Calculated properties

1. La<sub>3</sub>Pt<sub>2</sub>Si<sub>2</sub>N<sub>3</sub> in I4/mmm, tetragonal: DFT-r2SCAN unscreened Drude plasma frequency ħω_p 3.39 eV, smallest eigenvalue of the unscreened plasma frequency tensor 2.97 eV, lowest plasmon frequency 12.30 eV, solar absorptance of an opaque sample 63 %, T<sub>vis</sub> of a 10 nm film 50 %, hyperbolic bandwidth 0.00 eV
2. ZrAgAu in Imm2: DFT-r2SCAN unscreened Drude plasma frequency ħω_p 4.13 eV, smallest eigenvalue of the unscreened plasma frequency tensor 3.13 eV, lowest plasmon frequency 11.05 eV, solar absorptance of an opaque sample 46 %, T<sub>vis</sub> of a 10 nm film 21 %, hyperbolic bandwidth 0.11 eV
3. Zr<sub>2</sub>Ni<sub>2</sub>Sn in Cmmm, orthorhombic: DFT-r2SCAN unscreened Drude plasma frequency ħω_p 4.30 eV, smallest eigenvalue of the unscreened plasma frequency tensor 2.69 eV, lowest plasmon frequency 16.05 eV, solar absorptance of an opaque sample 44 %, T<sub>vis</sub> of a 10 nm film 21 %, hyperbolic bandwidth 0.00 eV
4. Li<sub>2</sub>PdBr<sub>5</sub> in Cmcm, orthorhombic: r2SCAN+rVV10 unscreened Drude plasma frequency ħω_p 2.37 eV, smallest eigenvalue of the unscreened plasma frequency tensor 0.16 eV, lowest plasmon frequency 2.40 eV, interband transition threshold 0.49 eV, spectral width of the transmission window above the plasmon 0.00 eV, solar absorptance of an opaque sample 63 %
5. HoAu3 in Pmmn: DFT-r2SCAN unscreened Drude plasma frequency ħω_p 4.92 eV, smallest eigenvalue of the unscreened plasma frequency tensor 4.46 eV, lowest plasmon frequency 12.41 eV, −ε<sub>1</sub>/ε<sub>2</sub> at 633 nm 0.57, solar absorptance of an opaque sample 35 %, T<sub>vis</sub> of a 10 nm film 33 %
6. Pt<sub>6</sub>InSn in P4/mmm, tetragonal: DFT-r2SCAN unscreened Drude plasma frequency ħω_p 2.95 eV, lowest plasmon frequency 19.99 eV, solar absorptance of an opaque sample 39 %, T<sub>vis</sub> of a 10 nm film 10 %, hyperbolic bandwidth 0.00 eV, average interband ε₂ between 800 and 2500 nm 30
7. LaTaGe<sub>3</sub> in P6<sub>3</sub>/mmc, hexagonal: DFT-r2SCAN unscreened Drude plasma frequency ħω_p 3.43 eV, smallest eigenvalue of the unscreened plasma frequency tensor 3.27 eV, lowest plasmon frequency 16.36 eV, solar absorptance of an opaque sample 48 %, T<sub>vis</sub> of a 10 nm film 19 %, hyperbolic bandwidth 0.00 eV
8. NbSb<sub>2</sub> in I4/mcm, tetragonal: DFT-r2SCAN unscreened Drude plasma frequency ħω_p 4.04 eV, smallest eigenvalue of the unscreened plasma frequency tensor 3.64 eV, lowest plasmon frequency 18.19 eV, solar absorptance of an opaque sample 48 %, T<sub>vis</sub> of a 10 nm film 19 %, hyperbolic bandwidth 0.00 eV
9. B2 ScPt in Pm-3m, cubic: DFT-r2SCAN unscreened Drude plasma frequency ħω_p 7.44 eV, lowest plasmon frequency 2.63 eV, spectral width of the transmission window above the plasmon 0.00 eV, −ε<sub>1</sub>/ε<sub>2</sub> at 633 nm 0.98, solar absorptance of an opaque sample 34 %, T<sub>vis</sub> of a 10 nm film 57 %
10. LaCo2Ga2 in I4/mmm: DFT-r2SCAN unscreened Drude plasma frequency ħω_p 2.79 eV, smallest eigenvalue of the unscreened plasma frequency tensor 2.53 eV, lowest plasmon frequency 13.84 eV, −ε<sub>1</sub>/ε<sub>2</sub> at 633 nm 0.44, solar absorptance of an opaque sample 44 %, T<sub>vis</sub> of a 10 nm film 31 %
11. Y<sub>4</sub>InTe<sub>2</sub>Se in P2/m, monoclinic: r2SCAN+rVV10 unscreened Drude plasma frequency ħω_p 3.33 eV, smallest eigenvalue of the unscreened plasma frequency tensor 2.99 eV, lowest plasmon frequency 14.21 eV, solar absorptance of an opaque sample 58 %, T<sub>vis</sub> of a 10 nm film 45 %, hyperbolic bandwidth 0.00 eV
12. LaIr4Zn8 in I4/mmm: DFT-r2SCAN unscreened Drude plasma frequency ħω_p 4.55 eV, smallest eigenvalue of the unscreened plasma frequency tensor 3.64 eV, lowest plasmon frequency 13.55 eV, −ε<sub>1</sub>/ε<sub>2</sub> at 633 nm 0.51, solar absorptance of an opaque sample 38 %, T<sub>vis</sub> of a 10 nm film 42 %
13. Hf2IrPt5 in Pbam: DFT-r2SCAN unscreened Drude plasma frequency ħω_p 3.26 eV, smallest eigenvalue of the unscreened plasma frequency tensor 3.04 eV, lowest plasmon frequency 13.57 eV, solar absorptance of an opaque sample 47 %, T<sub>vis</sub> of a 10 nm film 19 %, hyperbolic bandwidth 0.00 eV
14. LaWMoSi<sub>2</sub>C in Pmmm, orthorhombic: DFT-r2SCAN unscreened Drude plasma frequency ħω_p 3.91 eV, smallest eigenvalue of the unscreened plasma frequency tensor 3.47 eV, lowest plasmon frequency 16.53 eV, solar absorptance of an opaque sample 47 %, T<sub>vis</sub> of a 10 nm film 23 %, hyperbolic bandwidth 0.00 eV
15. Ag<sub>5</sub>Ge in Cmmm, orthorhombic: DFT-r2SCAN unscreened Drude plasma frequency ħω_p 6.92 eV, smallest eigenvalue of the unscreened plasma frequency tensor 6.67 eV, −ε<sub>1</sub>/ε<sub>2</sub> at 633 nm 1.0, solar absorptance of an opaque sample 23 %, T<sub>vis</sub> of a 10 nm film 30 %, hyperbolic bandwidth 0.00 eV
16. LaAu2Al4Ge in P4/nmm: DFT-r2SCAN unscreened Drude plasma frequency ħω_p 4.07 eV, smallest eigenvalue of the unscreened plasma frequency tensor 3.05 eV, lowest plasmon frequency 14.53 eV, solar absorptance of an opaque sample 45 %, T<sub>vis</sub> of a 10 nm film 24 %, hyperbolic bandwidth 0.00 eV
17. MgRu6P4 in P-6m2: DFT-r2SCAN unscreened Drude plasma frequency ħω_p 3.29 eV, solar absorptance of an opaque sample 45 %, T<sub>vis</sub> of a 10 nm film 22 %, average interband ε₂ between 800 and 2500 nm 37
18. CaNiAsH<sub>2</sub> in P6<sub>3</sub>/mmc, hexagonal: DFT-r2SCAN unscreened Drude plasma frequency ħω_p 4.77 eV, smallest eigenvalue of the unscreened plasma frequency tensor 4.04 eV, lowest plasmon frequency 1.71 eV, spectral width of the transmission window above the plasmon 0.00 eV, solar absorptance of an opaque sample 47 %, T<sub>vis</sub> of a 10 nm film 38 %
19. Zr2Pd4Cu3 in C2/m: DFT-r2SCAN unscreened Drude plasma frequency ħω_p 3.57 eV, smallest eigenvalue of the unscreened plasma frequency tensor 3.01 eV, lowest plasmon frequency 11.40 eV, solar absorptance of an opaque sample 46 %, T<sub>vis</sub> of a 10 nm film 21 %, hyperbolic bandwidth 0.00 eV
20. Y2Mg3Rh2 in C2/m: DFT-r2SCAN unscreened Drude plasma frequency ħω_p 4.07 eV, smallest eigenvalue of the unscreened plasma frequency tensor 3.14 eV, lowest plasmon frequency 11.48 eV, −ε<sub>1</sub>/ε<sub>2</sub> at 633 nm 0.28, solar absorptance of an opaque sample 38 %, T<sub>vis</sub> of a 10 nm film 28 %
21. MgZrMo in P4/nmm: DFT-r2SCAN unscreened Drude plasma frequency ħω_p 4.59 eV, smallest eigenvalue of the unscreened plasma frequency tensor 2.71 eV, lowest plasmon frequency 11.89 eV, solar absorptance of an opaque sample 36 %, T<sub>vis</sub> of a 10 nm film 18 %, hyperbolic bandwidth 0.00 eV
22. MoCo<sub>2</sub>Zn in P4/mmm, tetragonal: DFT-r2SCAN unscreened Drude plasma frequency ħω_p 4.99 eV, smallest eigenvalue of the unscreened plasma frequency tensor 3.88 eV, lowest plasmon frequency 13.55 eV, solar absorptance of an opaque sample 40 %, T<sub>vis</sub> of a 10 nm film 17 %, hyperbolic bandwidth 0.00 eV
23. Sc<sub>2</sub>CuZn<sub>3</sub> in Pmm2, orthorhombic: DFT-r2SCAN unscreened Drude plasma frequency ħω_p 4.65 eV, smallest eigenvalue of the unscreened plasma frequency tensor 3.60 eV, lowest plasmon frequency 13.62 eV, −ε<sub>1</sub>/ε<sub>2</sub> at 633 nm 0.77, solar absorptance of an opaque sample 37 %, T<sub>vis</sub> of a 10 nm film 42 %
24. Au<sub>4</sub>ZnAl<sub>2</sub> in Pbam, orthorhombic: DFT-r2SCAN unscreened Drude plasma frequency ħω_p 6.27 eV, smallest eigenvalue of the unscreened plasma frequency tensor 6.05 eV, lowest plasmon frequency 11.83 eV, −ε<sub>1</sub>/ε<sub>2</sub> at 633 nm 0.40, solar absorptance of an opaque sample 30 %, T<sub>vis</sub> of a 10 nm film 21 %
25. YRhCu<sub>2</sub> in I4/mmm, tetragonal: DFT-r2SCAN unscreened Drude plasma frequency ħω_p 4.07 eV, smallest eigenvalue of the unscreened plasma frequency tensor 4.00 eV, lowest plasmon frequency 12.69 eV, solar absorptance of an opaque sample 48 %, T<sub>vis</sub> of a 10 nm film 22 %, hyperbolic bandwidth 0.00 eV
26. YMgZnIn in F-43m, cubic: DFT-r2SCAN unscreened Drude plasma frequency ħω_p 4.22 eV, lowest plasmon frequency 12.15 eV, solar absorptance of an opaque sample 36 %, T<sub>vis</sub> of a 10 nm film 15 %, average interband ε₂ between 800 and 2500 nm 50
27. TiMnGa in P6<sub>3</sub>/mmc, hexagonal: DFT-r2SCAN unscreened Drude plasma frequency ħω_p 3.77 eV, smallest eigenvalue of the unscreened plasma frequency tensor 3.20 eV, lowest plasmon frequency 16.31 eV, solar absorptance of an opaque sample 46 %, T<sub>vis</sub> of a 10 nm film 24 %, hyperbolic bandwidth 0.00 eV
28. BaRh<sub>4</sub>Ge<sub>6</sub> in I-42m, tetragonal: DFT-r2SCAN unscreened Drude plasma frequency ħω_p 2.65 eV, smallest eigenvalue of the unscreened plasma frequency tensor 1.13 eV, lowest plasmon frequency 16.64 eV, solar absorptance of an opaque sample 50 %, T<sub>vis</sub> of a 10 nm film 18 %, hyperbolic bandwidth 0.00 eV
29. LaMgPd<sub>2</sub>Zn<sub>2</sub> in P-3m1, trigonal: DFT-r2SCAN unscreened Drude plasma frequency ħω_p 4.71 eV, smallest eigenvalue of the unscreened plasma frequency tensor 3.58 eV, lowest plasmon frequency 11.29 eV, −ε<sub>1</sub>/ε<sub>2</sub> at 633 nm 0.82, solar absorptance of an opaque sample 34 %, T<sub>vis</sub> of a 10 nm film 37 %
30. Sc<sub>5</sub>Au<sub>2</sub>Si<sub>2</sub> in Cmce, orthorhombic: DFT-r2SCAN unscreened Drude plasma frequency ħω_p 2.56 eV, smallest eigenvalue of the unscreened plasma frequency tensor 1.50 eV, lowest plasmon frequency 14.23 eV, −ε<sub>1</sub>/ε<sub>2</sub> at 633 nm 0.02, solar absorptance of an opaque sample 45 %, T<sub>vis</sub> of a 10 nm film 32 %
31. Pd<sub>12</sub>Sn<sub>3</sub>Ge in P4/mmm, tetragonal: DFT-r2SCAN unscreened Drude plasma frequency ħω_p 1.87 eV, smallest eigenvalue of the unscreened plasma frequency tensor 1.80 eV, −ε<sub>1</sub>/ε<sub>2</sub> at 633 nm 0.29, solar absorptance of an opaque sample 35 %, T<sub>vis</sub> of a 10 nm film 14 %, hyperbolic bandwidth 0.00 eV
32. Sr<sub>2</sub>Pd<sub>3</sub>CuSi<sub>4</sub> in P-4m2, tetragonal: DFT-r2SCAN unscreened Drude plasma frequency ħω_p 5.14 eV, smallest eigenvalue of the unscreened plasma frequency tensor 3.95 eV, lowest plasmon frequency 14.76 eV, −ε<sub>1</sub>/ε<sub>2</sub> at 633 nm 1.1, solar absorptance of an opaque sample 32 %, T<sub>vis</sub> of a 10 nm film 43 %